Within MACE-MPA-0 (machine-learned potential), a neutral missing Ge atom (v_Ge) in ordered Ge0.5Si0.5O2 (Cmmm) (24-atom cell, from the pure elements) is found to have a formation energy of 10.10 eV.
a (010)-oriented Pd2CoHf3Ge3 surface (Amm2) (17.7 Å film) was studied in LDA (remark: doubtful: it includes the strain energy of another functional's geometry), where its surface energy equals 2.45 J/m2.